Relaxed structures from a DFT study of SiH3Cl adsorbed on Si-terminated tetragonal WSi2(112) precovered with 4.8 CH3 per nm²

They can include metastable forms and reference structures, such as a clean host or a free molecule. Learned potentials proposed many of the starting structures, and made any amorphous part.

A slab (C6ClH21Si61W24), relaxed in rev-vdW-DF2 with the first 48 atoms held:
113
Lattice="12.8777 0 0 -3.2607 9.6582 0 0 0 27.5" pbc="T T F"
Si 3.079 3.092 6
Si 9.518 3.092 6
Si -0.154 6.311 6
Si 6.285 6.311 6
Si 3.051 9.531 6
Si 9.49 9.531 6
Si 5.51 2.3 6.67
Si 11.949 2.3 6.67
Si 2.276 5.519 6.67
Si 8.715 5.519 6.67
Si -0.957 8.739 6.67
Si 5.482 8.739 6.67
W 1.479 1.485 7.322
W 7.918 1.485 7.322
W 4.685 4.705 7.322
W 11.124 4.705 7.322
W 1.451 7.924 7.322
W 7.89 7.924 7.322
Si 3.887 0.671 7.973
Si 10.326 0.671 7.973
Si 0.654 3.89 7.973
Si 7.093 3.89 7.973
Si 3.86 7.109 7.973
Si 10.299 7.109 7.973
Si 3.085 3.098 8.643
Si 9.524 3.098 8.643
Si -0.148 6.317 8.643
Si 6.29 6.317 8.643
Si 3.057 9.537 8.643
Si 9.496 9.537 8.643
W 5.493 2.283 9.294
W 11.932 2.283 9.294
W 2.26 5.503 9.294
W 8.699 5.503 9.294
W -0.973 8.722 9.294
W 5.465 8.722 9.294
Si 1.462 1.468 9.946
Si 7.901 1.468 9.946
Si 4.668 4.688 9.946
Si 11.107 4.688 9.946
Si 1.435 7.907 9.946
Si 7.874 7.907 9.946
Si 3.893 0.676 10.616
Si 10.332 0.676 10.616
Si 0.66 3.896 10.616
Si 7.099 3.896 10.616
Si 3.866 7.115 10.616
Si 10.304 7.115 10.616
W 3.086 3.099 11.263
W 9.525 3.099 11.258
W -0.147 6.319 11.257
W 6.292 6.319 11.258
W 3.058 9.538 11.257
W 9.498 9.539 11.259
Si 5.508 2.302 11.888
Si 11.95 2.3 11.889
Si 2.278 5.518 11.887
Si 8.715 5.521 11.887
Si -0.958 8.741 11.889
Si 5.482 8.74 11.887
Si 1.456 1.463 12.803
Si 7.892 1.461 12.792
Si 4.661 4.681 12.8
Si 11.099 4.681 12.787
Si 1.425 7.9 12.787
Si 7.866 7.901 12.793
W 3.908 0.688 13.142
W 10.344 0.69 13.139
W 0.672 3.911 13.142
W 7.114 3.91 13.137
W 3.879 7.13 13.137
W 10.318 7.128 13.138
Si 3.049 3.06 13.883
Si 9.485 3.059 13.869
Si -0.192 6.278 13.867
Si 6.253 6.276 13.87
Si 3.021 9.491 13.868
Si 9.456 9.496 13.871
Si 5.594 2.311 14.505
Si 11.976 2.36 14.511
Si 2.294 5.596 14.502
Si 8.768 5.558 14.509
Si -0.9 8.769 14.511
Si 5.534 8.778 14.51
C 5.671 2.282 16.406
C 11.95 2.326 16.414
C 8.762 5.544 16.412
C 2.265 5.652 16.406
C -0.927 8.73 16.411
C 5.522 8.764 16.413
H 6.71 2.077 16.712
H 2.057 6.684 16.732
H 2.002 0.05 16.794
H 8.525 0.111 16.786
H 5.012 1.514 16.84
H 11.165 1.658 16.799
H 0.05 1.977 16.781
H -1.093 3.344 16.802
H 5.395 3.272 16.803
H 8.04 4.82 16.815
H 1.495 4.983 16.821
H 9.771 5.291 16.776
H 3.257 5.37 16.794
H 8.512 6.551 16.784
H -1.602 7.95 16.793
H 4.803 8.035 16.813
H 6.531 8.517 16.78
H 0.09 8.55 16.795
H 2.542 2.524 17.186
Si 2.66 2.833 18.639
H 3.734 3.83 18.88
H 1.359 3.313 19.175
Cl 3.167 1.085 19.627

A slab (C6ClH21Si61W24), relaxed in rev-vdW-DF2 with the first 48 atoms held:
113
Lattice="12.8777 0 0 -3.2607 9.6582 0 0 0 27.5" pbc="T T F"
Si 3.079 3.092 6
Si 9.518 3.092 6
Si -0.154 6.311 6
Si 6.285 6.311 6
Si 3.051 9.531 6
Si 9.49 9.531 6
Si 5.51 2.3 6.67
Si 11.949 2.3 6.67
Si 2.276 5.519 6.67
Si 8.715 5.519 6.67
Si -0.957 8.739 6.67
Si 5.482 8.739 6.67
W 1.479 1.485 7.322
W 7.918 1.485 7.322
W 4.685 4.705 7.322
W 11.124 4.705 7.322
W 1.451 7.924 7.322
W 7.89 7.924 7.322
Si 3.887 0.671 7.973
Si 10.326 0.671 7.973
Si 0.654 3.89 7.973
Si 7.093 3.89 7.973
Si 3.86 7.109 7.973
Si 10.299 7.109 7.973
Si 3.085 3.098 8.643
Si 9.524 3.098 8.643
Si -0.148 6.317 8.643
Si 6.29 6.317 8.643
Si 3.057 9.537 8.643
Si 9.496 9.537 8.643
W 5.493 2.283 9.294
W 11.932 2.283 9.294
W 2.26 5.503 9.294
W 8.699 5.503 9.294
W -0.973 8.722 9.294
W 5.465 8.722 9.294
Si 1.462 1.468 9.946
Si 7.901 1.468 9.946
Si 4.668 4.688 9.946
Si 11.107 4.688 9.946
Si 1.435 7.907 9.946
Si 7.874 7.907 9.946
Si 3.893 0.676 10.616
Si 10.332 0.676 10.616
Si 0.66 3.896 10.616
Si 7.099 3.896 10.616
Si 3.866 7.115 10.616
Si 10.304 7.115 10.616
W 3.086 3.099 11.263
W 9.525 3.1 11.258
W -0.147 6.319 11.257
W 6.292 6.32 11.258
W 3.058 9.539 11.257
W 9.497 9.539 11.259
Si 5.508 2.302 11.888
Si 11.95 2.3 11.889
Si 2.278 5.518 11.887
Si 8.715 5.521 11.887
Si -0.958 8.742 11.889
Si 5.482 8.74 11.887
Si 1.455 1.463 12.804
Si 7.892 1.461 12.792
Si 4.66 4.681 12.801
Si 11.098 4.681 12.786
Si 1.425 7.9 12.787
Si 7.865 7.901 12.795
W 3.908 0.688 13.142
W 10.344 0.69 13.138
W 0.672 3.912 13.143
W 7.114 3.91 13.137
W 3.879 7.131 13.137
W 10.318 7.128 13.138
Si 3.048 3.061 13.882
Si 9.484 3.06 13.869
Si -0.194 6.28 13.867
Si 6.251 6.278 13.87
Si 3.019 9.494 13.869
Si 9.455 9.498 13.872
Si 5.584 2.321 14.505
Si 11.97 2.366 14.511
Si 2.287 5.605 14.501
Si 8.762 5.564 14.509
Si -0.903 8.773 14.511
Si 5.526 8.786 14.509
C 5.656 2.293 16.406
C 11.94 2.332 16.414
C 8.755 5.554 16.412
C 2.26 5.67 16.404
C -0.927 8.733 16.411
C 5.513 8.777 16.412
H 6.693 2.082 16.716
H 2.062 6.706 16.724
H 2.005 0.053 16.796
H 8.523 0.127 16.781
H 4.991 1.532 16.839
H 11.145 1.674 16.797
H 0.035 1.97 16.783
H 5.386 3.287 16.799
H -1.091 3.352 16.802
H 8.028 4.835 16.816
H 1.484 5.012 16.824
H 9.762 5.294 16.777
H 3.25 5.381 16.793
H 8.512 6.563 16.781
H -1.602 7.953 16.794
H 4.788 8.055 16.815
H 6.52 8.524 16.781
H 0.091 8.551 16.792
H 2.523 2.556 17.158
Si 2.639 2.867 18.61
H 3.727 3.85 18.853
H 1.344 3.367 19.141
Cl 3.12 1.115 19.603

A slab (C6ClH21Si61W24), relaxed in rev-vdW-DF2 with the first 48 atoms held:
113
Lattice="12.8777 0 0 -3.2607 9.6582 0 0 0 27.5" pbc="T T F"
Si 3.079 3.092 6
Si 9.518 3.092 6
Si -0.154 6.311 6
Si 6.285 6.311 6
Si 3.051 9.531 6
Si 9.49 9.531 6
Si 5.51 2.3 6.67
Si 11.949 2.3 6.67
Si 2.276 5.519 6.67
Si 8.715 5.519 6.67
Si -0.957 8.739 6.67
Si 5.482 8.739 6.67
W 1.479 1.485 7.322
W 7.918 1.485 7.322
W 4.685 4.705 7.322
W 11.124 4.705 7.322
W 1.451 7.924 7.322
W 7.89 7.924 7.322
Si 3.887 0.671 7.973
Si 10.326 0.671 7.973
Si 0.654 3.89 7.973
Si 7.093 3.89 7.973
Si 3.86 7.109 7.973
Si 10.299 7.109 7.973
Si 3.085 3.098 8.643
Si 9.524 3.098 8.643
Si -0.148 6.317 8.643
Si 6.29 6.317 8.643
Si 3.057 9.537 8.643
Si 9.496 9.537 8.643
W 5.493 2.283 9.294
W 11.932 2.283 9.294
W 2.26 5.503 9.294
W 8.699 5.503 9.294
W -0.973 8.722 9.294
W 5.465 8.722 9.294
Si 1.462 1.468 9.946
Si 7.901 1.468 9.946
Si 4.668 4.688 9.946
Si 11.107 4.688 9.946
Si 1.435 7.907 9.946
Si 7.874 7.907 9.946
Si 3.893 0.676 10.616
Si 10.332 0.676 10.616
Si 0.66 3.896 10.616
Si 7.099 3.896 10.616
Si 3.866 7.115 10.616
Si 10.304 7.115 10.616
W 3.085 3.1 11.257
W 9.525 3.1 11.258
W -0.147 6.32 11.259
W 6.291 6.319 11.257
W 3.058 9.538 11.263
W 9.497 9.539 11.258
Si 5.511 2.299 11.887
Si 11.948 2.301 11.887
Si 2.275 5.522 11.888
Si 8.715 5.521 11.887
Si -0.956 8.739 11.888
Si 5.48 8.741 11.888
Si 1.453 1.462 12.787
Si 7.892 1.462 12.8
Si 4.658 4.681 12.789
Si 11.098 4.682 12.793
Si 1.427 7.903 12.802
Si 7.864 7.9 12.793
W 3.904 0.693 13.142
W 10.346 0.691 13.137
W 0.672 3.909 13.139
W 7.112 3.912 13.136
W 3.88 7.127 13.141
W 10.316 7.129 13.139
Si 3.039 3.061 13.867
Si 9.483 3.059 13.87
Si -0.19 6.279 13.871
Si 6.252 6.275 13.868
Si 3.018 9.501 13.882
Si 9.455 9.5 13.87
Si 11.99 2.349 14.51
Si 5.519 2.388 14.505
Si 2.323 5.561 14.509
Si 8.758 5.567 14.51
Si -0.939 8.807 14.508
Si 5.55 8.765 14.507
C 11.978 2.338 16.413
C 5.484 2.46 16.405
C 2.301 5.535 16.412
C 8.744 5.555 16.413
C 5.599 8.732 16.407
C -0.955 8.767 16.412
H 5.316 3.504 16.716
H 6.632 8.529 16.733
H 2.156 0.127 16.807
H 8.568 0.057 16.807
H 11.247 1.621 16.815
H 4.689 1.827 16.825
H 0.106 2.075 16.781
H 6.458 2.142 16.81
H 11.736 3.348 16.782
H 1.6 4.784 16.804
H 8.028 4.824 16.814
H 3.314 5.319 16.79
H 9.754 5.312 16.782
H 2.009 6.531 16.782
H 8.482 6.56 16.782
H 4.933 7.96 16.822
H -1.744 8.106 16.801
H 0.024 8.405 16.765
H 2.513 9.038 17.311
Si 2.378 9.155 18.788
H 4.346 0.139 19.143
H 2.494 7.816 19.425
Cl 7.174 0.69 19.501

A slab (C6ClH21Si61W24), relaxed in rev-vdW-DF2 with the first 48 atoms held:
113
Lattice="12.8777 0 0 -3.2607 9.6582 0 0 0 27.5" pbc="T T F"
Si 3.079 3.092 6
Si 9.518 3.092 6
Si -0.154 6.311 6
Si 6.285 6.311 6
Si 3.051 9.531 6
Si 9.49 9.531 6
Si 5.51 2.3 6.67
Si 11.949 2.3 6.67
Si 2.276 5.519 6.67
Si 8.715 5.519 6.67
Si -0.957 8.739 6.67
Si 5.482 8.739 6.67
W 1.479 1.485 7.322
W 7.918 1.485 7.322
W 4.685 4.705 7.322
W 11.124 4.705 7.322
W 1.451 7.924 7.322
W 7.89 7.924 7.322
Si 3.887 0.671 7.973
Si 10.326 0.671 7.973
Si 0.654 3.89 7.973
Si 7.093 3.89 7.973
Si 3.86 7.109 7.973
Si 10.299 7.109 7.973
Si 3.085 3.098 8.643
Si 9.524 3.098 8.643
Si -0.148 6.317 8.643
Si 6.29 6.317 8.643
Si 3.057 9.537 8.643
Si 9.496 9.537 8.643
W 5.493 2.283 9.294
W 11.932 2.283 9.294
W 2.26 5.503 9.294
W 8.699 5.503 9.294
W -0.973 8.722 9.294
W 5.465 8.722 9.294
Si 1.462 1.468 9.946
Si 7.901 1.468 9.946
Si 4.668 4.688 9.946
Si 11.107 4.688 9.946
Si 1.435 7.907 9.946
Si 7.874 7.907 9.946
Si 3.893 0.676 10.616
Si 10.332 0.676 10.616
Si 0.66 3.896 10.616
Si 7.099 3.896 10.616
Si 3.866 7.115 10.616
Si 10.304 7.115 10.616
W 3.085 3.1 11.257
W 9.525 3.1 11.258
W -0.147 6.32 11.259
W 6.291 6.319 11.257
W 3.058 9.538 11.263
W 9.497 9.539 11.258
Si 5.511 2.299 11.888
Si 11.948 2.301 11.887
Si 2.275 5.522 11.888
Si 8.715 5.521 11.887
Si -0.956 8.739 11.889
Si 5.48 8.741 11.888
Si 1.454 1.462 12.788
Si 7.893 1.462 12.801
Si 4.659 4.68 12.788
Si 11.099 4.682 12.793
Si 1.428 7.903 12.802
Si 7.864 7.9 12.792
W 3.905 0.693 13.142
W 10.347 0.691 13.137
W 0.673 3.909 13.139
W 7.112 3.911 13.136
W 3.88 7.127 13.142
W 10.317 7.129 13.139
Si 3.04 3.061 13.867
Si 9.484 3.058 13.87
Si -0.189 6.279 13.871
Si 6.253 6.273 13.867
Si 3.02 9.5 13.883
Si 9.456 9.499 13.87
Si 11.994 2.345 14.51
Si 5.523 2.383 14.505
Si 2.326 5.558 14.509
Si 8.764 5.561 14.51
Si -0.934 8.804 14.509
Si 5.563 8.754 14.506
C 11.982 2.333 16.413
C 5.484 2.454 16.405
C 2.299 5.539 16.413
C 8.75 5.546 16.413
C 5.631 8.716 16.406
C -0.948 8.776 16.413
H 5.286 3.494 16.714
H 6.67 8.522 16.718
H 8.597 0.038 16.813
H 2.124 0.133 16.797
H 11.253 1.614 16.815
H 4.706 1.8 16.825
H 0.11 2.074 16.781
H 6.465 2.164 16.812
H 11.736 3.342 16.782
H 1.607 4.781 16.806
H 8.034 4.813 16.813
H 3.314 5.34 16.795
H 9.76 5.303 16.781
H 1.991 6.533 16.775
H 8.487 6.549 16.786
H 4.979 7.935 16.825
H -1.711 8.089 16.808
H 0.044 8.457 16.772
H 2.582 9.071 17.318
Si 2.583 9.074 18.807
H 2.978 7.738 19.325
H 1.247 9.47 19.324
Cl 7.232 0.804 19.468

A slab (C6ClH21Si61W24), relaxed in rev-vdW-DF2 with the first 48 atoms held:
113
Lattice="12.8777 0 0 -3.2607 9.6582 0 0 0 27.5" pbc="T T F"
Si 3.079 3.092 6
Si 9.518 3.092 6
Si -0.154 6.311 6
Si 6.285 6.311 6
Si 3.051 9.531 6
Si 9.49 9.531 6
Si 5.51 2.3 6.67
Si 11.949 2.3 6.67
Si 2.276 5.519 6.67
Si 8.715 5.519 6.67
Si -0.957 8.739 6.67
Si 5.482 8.739 6.67
W 1.479 1.485 7.322
W 7.918 1.485 7.322
W 4.685 4.705 7.322
W 11.124 4.705 7.322
W 1.451 7.924 7.322
W 7.89 7.924 7.322
Si 3.887 0.671 7.973
Si 10.326 0.671 7.973
Si 0.654 3.89 7.973
Si 7.093 3.89 7.973
Si 3.86 7.109 7.973
Si 10.299 7.109 7.973
Si 3.085 3.098 8.643
Si 9.524 3.098 8.643
Si -0.148 6.317 8.643
Si 6.29 6.317 8.643
Si 3.057 9.537 8.643
Si 9.496 9.537 8.643
W 5.493 2.283 9.294
W 11.932 2.283 9.294
W 2.26 5.503 9.294
W 8.699 5.503 9.294
W -0.973 8.722 9.294
W 5.465 8.722 9.294
Si 1.462 1.468 9.946
Si 7.901 1.468 9.946
Si 4.668 4.688 9.946
Si 11.107 4.688 9.946
Si 1.435 7.907 9.946
Si 7.874 7.907 9.946
Si 3.893 0.676 10.616
Si 10.332 0.676 10.616
Si 0.66 3.896 10.616
Si 7.099 3.896 10.616
Si 3.866 7.115 10.616
Si 10.304 7.115 10.616
W 3.086 3.1 11.261
W 9.525 3.1 11.258
W -0.148 6.319 11.258
W 6.291 6.32 11.259
W 3.058 9.539 11.258
W 9.497 9.539 11.259
Si 5.508 2.302 11.887
Si 11.948 2.301 11.889
Si 2.276 5.519 11.889
Si 8.715 5.521 11.887
Si -0.958 8.741 11.887
Si 5.481 8.74 11.887
Si 1.454 1.464 12.798
Si 7.891 1.462 12.793
Si 4.659 4.682 12.797
Si 11.098 4.682 12.791
Si 1.426 7.901 12.791
Si 7.865 7.902 12.794
W 3.907 0.69 13.14
W 10.344 0.691 13.139
W 0.672 3.911 13.141
W 7.112 3.911 13.137
W 3.878 7.13 13.138
W 10.317 7.129 13.139
Si 3.045 3.06 13.878
Si 9.483 3.06 13.869
Si -0.191 6.279 13.87
Si 6.25 6.279 13.871
Si 3.017 9.497 13.87
Si 9.455 9.499 13.872
Si 5.566 2.339 14.506
Si 11.98 2.358 14.512
Si 2.305 5.584 14.509
Si 8.759 5.567 14.508
Si -0.912 8.781 14.505
Si 5.522 8.789 14.509
C 5.596 2.318 16.407
C 11.947 2.346 16.414
C 2.277 5.609 16.412
C 8.748 5.559 16.412
C -0.933 8.774 16.409
C 5.508 8.781 16.413
H 6.621 2.097 16.747
H 2.056 0.123 16.762
H 8.513 0.13 16.779
H 4.905 1.568 16.818
H 11.196 1.644 16.803
H 0.063 2.066 16.798
H 5.316 3.312 16.793
H 11.719 3.361 16.78
H 8.023 4.836 16.815
H 1.506 4.94 16.82
H 3.263 5.303 16.799
H 9.756 5.305 16.78
H 2.083 6.639 16.753
H 8.498 6.567 16.779
H -1.65 8.042 16.809
H 4.785 8.056 16.814
H 0.076 8.537 16.783
H 6.515 8.532 16.784
Cl 2.445 2.54 18.6
H 4.293 0.347 19.069
Si 3.099 0.932 19.733
H -1.262 9.596 19.814
H 3.45 1.439 21.086
